Simulation summary

[HISS] Ca2MgCoRh (C2/c): calculated band gap = 0.0 eV